Simulation summary

Crystal	Space group	Method	Magnitude of the K quadrupole coupling constant [MHz]	Position of the highest-frequency peak in the potassium NQR spectrum [MHz]
CsK(SH)2	Pm	r²SCAN+rVV10	0.638	0.334